{"formula": "YMn2GeSi", "sg": "I4mm", "xc": "r2SCAN", "shear modulus [GPa]": 60, "Young's modulus [GPa]": 147}
{"formula": "Co9FeO20", "sg": "P-1", "xc": "r2SCAN+U+rVV10", "net moment [μB per atom]": 0.00}
{"formula": "orthorhombic Co1 Cs2 O3", "sg": "Cmce", "xc": "derived from the RPA on the spins' coupling (on r2SCAN+U's orbitals)", "absolute difference in energy between parallel spins and the best other order by the RPA [meV per magnetic atom]": 227}
{"formula": "PtVO4", "sg": "I41md", "xc": "G0W0@HSE06", "least direct gap within one spin by G0W0 from HSE06 [eV]": 2.12, "splitting of the conduction edge between the spins by G0W0 from HSE06 [eV]": 0.00, "band gap by G0W0 from HSE06 [eV]": 1.87, "splitting of the valence edge between the spins by G0W0 from HSE06 [eV]": 0.00}